Computed values

zinc blende GaAs (space group #216), Re on the Ga site
functional: r2SCAN meta-GGA
nearest-neighbor Re-As distance (charge state +1): 2.42 Å
rhenium displacement from the lattice site in the +1 charge state: 0.05 Å
nearest-neighbor Re-As distance (charge state 0): 2.40 Å
rhenium displacement from the lattice site in the 0 charge state: 0.03 Å